Simulation summary

crystal, symmetry, system, functional, remark, "near-Fermi-level density of states (DOS, window half-width ≈ 0.2 eV) [states/eV per atom]", spin polarization near E_F [%], maximum atom-resolved spin moment [Bohr magnetons]
(010) orthorhombic VMnB₂ surface, Amm2, 9.0 Å thick film, PBE, doubtful, 0.747, 6.40, 3.002